Formula  Symmetry  Theory  Calculated VBM–CBM gap [eV]
PdSiS  Pca21  HSE06  0.8
Y2C3N6  C2/m  HSE06  3.6